{"compound": "Cu2ZnGa2S5", "space_group": "C2221", "method": "r²SCAN", "magnetization M [μ_B/atom]": 0.00}
{"compound": "VCsCl2F", "space_group": "Cmcm, #63", "system": "transition: Néel", "method": "PBE force theorem, mean field", "mean-field Néel temperature from the magnetic force theorem [K]": 585}
{"compound": "Zr5Pb", "space_group": "P-62m", "method": "r²SCAN", "cell volume per atom [A^3/atom]": 23.3}
{"compound": "RbOH·3H2O", "space_group": "Amm2, #38", "method": "r²SCAN+rVV10", "theoretical minimum direct band gap [eV]": 4.55}
{"compound": "YKTe2", "space_group": "R-3m, #166", "method": "r²SCAN", "density [g/cm^3]": 4.46, "energy above the lowest-energy combination of other phases [meV atom⁻¹]": -153, "cohesive energy [eV per atom]": 4.05}
{"compound": "MgCdS2", "space_group": "I-42d", "method": "GGA-PBEsol", "enthalpy of formation [eV per atom]": -1.02}
{"compound": "Rb7Br9", "space_group": "Pccm, #49", "method": "HSE06", "theoretical minimum direct band gap [eV]": 3.36}
{"compound": "CsAlF4", "space_group": "I41/a", "method": "r²SCAN+rVV10", "density [g/cm^3]": 3.42, "energy above the lowest-energy combination of other phases [meV atom⁻¹]": 97, "cohesive energy [eV per atom]": 4.95}
{"compound": "Zr3Lu4O12", "space_group": "P-1, #2", "method": "HSE06", "theoretical electronic band gap [eV]": 5.84}
{"compound": "PaTl3Se4", "space_group": "I-43m, #217", "method": "HSE06", "theoretical minimum direct band gap [eV]": 1.34}
{"compound": "BeLi2O2", "space_group": "Fdd2, #43", "method": "r²SCAN", "enthalpy of formation [eV per atom]": -2.31}
{"compound": "Mn5KO10", "space_group": "C2/m, #12", "method": "r²SCAN+U", "density [g/cm^3]": 3.33, "energy above the lowest-energy combination of other phases [meV atom⁻¹]": 48}
{"compound": "tricalcium uranate", "space_group": "P21/c, #14", "method": "r²SCAN+U", "magnetization M [μ_B/atom]": 0.00}
{"compound": "Ta3CN", "space_group": "Pnma, #62", "system": "spin polarization neglected", "method": "r²SCAN+rVV10", "density [g/cm^3]": 15.54, "cohesive energy [eV per atom]": 8.27, "total density of states (TDOS) at EF [per eV per atom]": 0.355}
{"compound": "calcite-type strontium carbonate", "experimental value": "SrCO3 (strontianite, Pnma): density = 3.7 g/cm³ (298 K)", "method": "r²SCAN", "density [g/cm^3]": 3.40, "energy above the lowest-energy combination of other phases [meV atom⁻¹]": 53}
{"compound": "Rh6Ca2B3", "space_group": "Pmm2, #25", "method": "r²SCAN", "magnetization M [μ_B/atom]": 0.00}